DFT results

Mg3Pd3Ga in R-3m; r²SCAN; width of the photon-energy range with hyperbolic dispersion: 0.00 eV; average imaginary part of the interband relative permittivity (800–2500 nm): 41
La3AgGa2 in No. 123; r²SCAN; width of the photon-energy range with hyperbolic dispersion: 0.00 eV; average imaginary part of the interband relative permittivity (800–2500 nm): 38
Sr6Au5 in Immm; r²SCAN; width of the photon-energy range with hyperbolic dispersion: 0.00 eV; average imaginary part of the interband relative permittivity (800–2500 nm): 27
Y2ZrIr3 in No. 194; r²SCAN; width of the photon-energy range with hyperbolic dispersion: 0.00 eV; average imaginary part of the interband relative permittivity (800–2500 nm): 38
Pd2PtSe4 in No. 74; r²SCAN; width of the photon-energy range with hyperbolic dispersion: 0.00 eV; average imaginary part of the interband relative permittivity (800–2500 nm): 29
Ca2Pt6Sb in C2/m; r²SCAN; width of the photon-energy range with hyperbolic dispersion: 0.00 eV; average imaginary part of the interband relative permittivity (800–2500 nm): 42
Ta6NbMo5 in No. 65; r²SCAN; width of the photon-energy range with hyperbolic dispersion: 0.00 eV; average imaginary part of the interband relative permittivity (800–2500 nm): 31
Cu5ZnAl in No. 63; r²SCAN; width of the photon-energy range with hyperbolic dispersion: 0.00 eV; average imaginary part of the interband relative permittivity (800–2500 nm): 41